clean Mo(110) vs. amorphous HfO2 with 6.7 OH/nm², initial uptake of MoO2Cl2 after the inhibitor butylphosphonic acid (100 Pa; a full layer wherever it stays), precursor pressure at the surface 10 Pa
functional: transition-state theory on optB88-vdW//r2SCAN+rVV10 (no better than guessing on published processes)
remark: r2SCAN+rVV10 missed its lab check on sticking probabilities; first steps on ideal surfaces, not a film's selectivity; one patch of a glass that a learned potential made; this approach missed its lab check on selectivity; uptake on HfO2 is rough
log10 of the uptake rate on Mo(110) over that on HfO2 (250 °C): -21.9